- NaCdP in P63/mmc: TPSS theoretical energy gap 0.36 eV
- CaB2SiO6 in R-3: r2SCAN meta-GGA harmonic mean of the directional hole effective masses 2.689 m0